* TiZrHf₂N₄ [P2/m, monoclinic], biaxial ε∥ = -0.5%, (001) plane: PBEsol volume 11 Å³ per atom
* Sn₄Ge₇Si [P3m1, trigonal], shear strain of +0.75% between the [0001] and [11-20] directions: GFN1-xTB (tight binding) energy relative to the unstrained cell 0.085 meV/atom, shear stress 0.133 GPa
* HfScLa₂ [Pmm2, orthorhombic]: PBE density of states within about 0.2 eV of the Fermi level 1.590 states/eV per atom, mean Fermi velocity 1.981 10⁵ m/s
* SrPbZr2O6 [I-42m], +3% biaxial strain in the (001) plane: MACE-MPA-0 (machine-learned potential) volume 15 Å³ per atom
* Cu₂Ni₂N [P4/mmm, tetragonal], -0.8% [110] uniaxial strain: r²SCAN+rVV10 calculated band gap 0.0 eV
* PbNa₂GeS₄ [C2/m, monoclinic]: PET-OMat-S (machine-learned potential) (remark: without LO-TO splitting) highest zone-center phonon 265 cm⁻¹
* wurtzite BN, +1.5% [11-20] uniaxial strain: PBEsol lowest optical phonon at the zone centre (negative if imaginary) 466.6 cm⁻¹, mean electronic relative permittivity 4.654; vs experimental value: unstrained BN (cubic): electronic permittivity = 4.5 (polycrystal, 298 K, hot-pressed compact of crystallites, infrared reflectivity oscillator analysis)
* WAlN [P4/nmm]: PBE volume 13 Å³ per atom
* HfZr2O6 [Immm]: MACE-MPA-0 (machine-learned potential) volume 11 Å³ per atom
* MoTa₃S₈ [Immm, orthorhombic], under an applied pressure of 20 GPa: PBEsol density of states within about 0.4 eV of the Fermi level 0.484 states/eV per atom
* AlIn₆As₇ [Cm, monoclinic], +1.6% [100] uniaxial strain: r2SCAN longest distance from In to its first shell of neighbours 2.665 Å, mean transverse strain -0.528 %
* ordered W₀.₇₅Mo₀.₂₅O₃ [Pmmm, orthorhombic], +1% [100] uniaxial strain: CHGNet 0.3.0 (machine-learned potential) volume 15 Å³ per atom
* W₂CaSrS₆ [P4/mmm, tetragonal]: PBE formation energy -0.9 eV per atom
* Hg₆SeS₂Te₃ [P31m, trigonal]: Stillinger-Weber (force field) shear modulus (Hill average) 16.17 GPa, Young's modulus (Hill average) 43.74 GPa, elastic constant C11 69.32 GPa, elastic constant C12 39.08 GPa, elastic constant C13 36.90 GPa, elastic constant C33 79.17 GPa
* HfSiC2 [R3m], at 3 GPa: HSE06@PBE calculated band gap 2.1 eV
* Heusler SnAg₂Li: LAK (remark: doubtful) density of states within about 0.4 eV of the Fermi level 0.226 states/eV per atom